We ran DFT (r2SCAN) on C substituting for O, with H added, near the a-HfO₂/a-InGaZn₄O₇ interface (3.7 Å into the a-InGaZn₄O₇ from interface 1) (remark: one site in one model; includes a wider rearrangement of the stack; an unsure charge correction; the passivant doesn't stay bonded at the defect; not checked against measurements) and found that its binding energy of H relative to interstitial H at 5.8 Å into the amorphous InGaZn₄O₇, positive for bound, E_F at the a-InGaZn₄O₇ VBM is 0.24 eV and its binding energy versus interstitial H 5.8 Å into amorphous InGaZn₄O₇, positive if bound, n-type limit with E_F at the a-InGaZn₄O₇ CBM is 0.24 eV.